DFT (LDA) run on cell of 16 MgO formula units in the NaCl structure with 2 Be substituting for Mg, one quasi-random cell, (001) film clamped to the lattice of NbN, space group P1, pseudocubic axes a ≤ b (remark: not checked against measurements) finished: lattice constant a = 4.355 Å, lattice constant b = 4.364 Å, lattice constant c = 4.008 Å, volume per formula unit = 19.05 Å³, largest deviation of a cell angle from 90° = 0.6 degrees
DFT-HSE06 run on bixbyite In2O3 (space group Ia-3), P on O's site, net spin 1 μB at charge +4 and 0 μB at charge +3 (remark: it has rearranged away from the named sites; one charge is never the lowest (negative U); one vibration describes it poorly; from an extrapolated curve; such barriers missed their lab check, and real ones can be far lower) finished: classical capture barrier from the configuration-coordinate curves (electron capture at charge +4) = 0.16 eV